Calculations on a perovskite BaZrO3 supercell of 8 formula units with 1 Zr replaced by Zn and another 2 by Nb (lowest arrangement found, stress-free, space group P4/m, pseudocubic axes a ≤ b ≤ c) with PBEsol on r2SCAN+rVV10 geometries (remark: not checked against measurements; its symmetry isn't settled) yield an average a-axis dynamical effective charge of niobium of 7.34 e, an average Z*_bb(Nb) of 6.88 e, a mean cc component of the Born effective charge tensor of Nb of 6.88 e, an average a-axis dynamical effective charge of zirconium of 6.25 e, an average Z*_bb(Zr) of 6.25 e and a mean cc component of the Born effective charge tensor of Zr of 6.25 e.